Within SCAN, cadmium magnesium arsenide (CdMg$_{2}$As$_{2}$) in No. 164 is found to have a hole effective mass (harmonic mean over directions) of 0.374 m_e.